DFT (r2SCAN) predicts that CuGa2In3Rh6 (Cmmm) has a computed band gap of 0.00 eV.

r2SCAN+rVV10 predicts that As8S8Si7V (P1) (remark: the magnetic order is undecided) has a largest atomic moment of 1.00 μB, a magnetisation of 0.02 T and a lead of parallel spins over the best other order of -2 meV per magnetic atom.

DFT (r2SCAN) predicts that the (130) surface of RuIrO4 (Cmmm) has a work function of 5.63 eV.

the study of doping limits (r2SCAN, against HSE06's band edges) predicts that sulvanite-type copper tantalum selenide has a p-type doping limit above the valence-band top of -0.52 eV and a n-type doping limit below the conduction-band bottom of 0.71 eV.

DFT-PBEsol gives C5MoZr4 (R-3m) a formation energy of -0.73 eV per atom.

the study of adsorption in HSE06+D4 (starting from r2SCAN's structures) predicts that the (001) surface of stannite-type copper magnesium tin sulfide has an adsorption energy of O by HSE06+D4 of 2.04 eV, an adsorption energy of S by HSE06+D4 of 1.16 eV and an adsorption energy of O less that of S by HSE06+D4 of 0.877 eV.

hybrid DFT (HSE06) gives AlGeTe (R-3m) a computed least direct gap of 1.26 eV and a computed band gap with spin-orbit coupling of 1.19 eV.

r2SCAN+rVV10 gives NaNbS2 (P6_3/mmc) a bulk modulus of 86 GPa.

DD-r2SCANH with spin-orbit coupling predicts that HgBeS2 (I-42d) has an excess of the least direct gap over the band gap by DD-r2SCANH of 0.00 eV.

DFT (r2SCAN) predicts that Y6TeO12 (R-3) has an electronic permittivity by r2SCAN of 3.86.

r2SCAN+rVV10 gives the (111) surface of In4Sb3Se (I-42m) a surface energy of 0.41 J/m².

DFT-PBEsol gives OSc3Zr (Pm-3m) a density of 4.52 g/cm³, an energy above competing phases of 93 meV/atom and a states at Fermi level of 1.31 per eV per atom.

RPA, on RPBE's structures gives the (100) surface of AlCuPd4 (C2/m) an adsorption energy of H in the RPA of -0.34 eV, an adsorption energy of CO in the RPA of -0.99 eV and an adsorption energy of H less that of CO in the RPA of 0.65 eV.

DFT (r2SCAN) gives the (010) surface of B2BeC2 (Pmmn) a semilocal electron affinity of 3.23 eV and a semilocal ionisation energy of 3.64 eV.

r2SCAN+rVV10 gives the (11-1) surface of Au(NO2)(NO3)4 (P21/c) a surface energy of 0.21 J/m².

DFT (r2SCAN) predicts that GeH2O4Sr (I-42d) has a net magnetic moment of 0.00 μB per atom.

hybrid DFT (HSE06) predicts that Zn2TaN3 (Cmc21) (no spin) has a volume of 12.7 Å³ per atom.

hybrid DFT (HSE06) predicts that Au3I8Rb3 (C2/c) has a computed least direct gap of 1.32 eV and a computed band gap with spin-orbit coupling of 1.28 eV.

DFT (r2SCAN) predicts that HgPd3 (I4/mmm) has a density of 13.39 g/cm³, an energy above competing phases of -17 meV/atom, a cohesive energy of 3.36 eV/atom and a states at Fermi level of 0.56 per eV per atom.

DFT (r2SCAN) predicts that M-type gadolinium orthotantalate has a bulk modulus of 158 GPa.

r2SCAN, with faces that a learned potential relaxed and DFT didn't gives HgPm4Se3 (I4/mmm) (face: (0 0 1)) a formation energy of a 5 nm particle, from slabs that a learned potential relaxed and DFT didn't of -1.540 eV per atom.

r2SCAN+rVV10 predicts that Ca3MgSe4 (Cmmm) has a density of 3.91 g/cm³, an energy above competing phases of 27 meV/atom and a cohesive energy of 4.50 eV/atom.

an optimally tuned hybrid (PBE-based, with a spin-orbit correction) predicts that O9Sc4Y2 (P-3c1) has a computed excess of the least direct gap over the band gap, by the optimally tuned hybrid of 0.12 eV.

DFT (r2SCAN) predicts that 1:2 ordered perovskite barium nickel niobate has a formation energy of -2.96 eV per atom.

r2SCAN+rVV10 predicts that MgN2Ti (R-3m) has a density of 4.28 g/cm³, an energy above competing phases of -126 meV/atom and a cohesive energy of 5.71 eV/atom.

r2SCAN+rVV10 gives CdCu2GeS2Te2 (C2) a net magnetic moment of 0.00 μB per atom.

DFT (r2SCAN) gives AlInO3 (P6_3/mmc) an electronic permittivity by r2SCAN of 3.63.

the study of a defect (r2SCAN, against HSE06's band edges) predicts that interstitial Cl in Ca4O9Ta2 (P-3c1) has a defect's formation energy in mid-gap, under the growth that favours it of 2.75 eV and an interstitial's formation energy in mid-gap, from its element of 1.40 eV.

DFT (r2SCAN) gives Al8Li3Mg (P3m1) a volume of 18.2 Å³ per atom.

r2SCANh predicts that iron diboride (Pnma) has a formation energy of 0.02 eV per atom.

DFT (r2SCAN) predicts that interstitial C in Pt3Si2 (Cmcm) has a binding energy of one added C atom of -2.48 eV and a volume that one added C atom takes up of 8.4 Å³.

DFT (r2SCAN) gives the (001) surface of CaGaGeIr2 (I4mm) an adsorption energy of whole N2 in r2SCAN of -0.25 eV.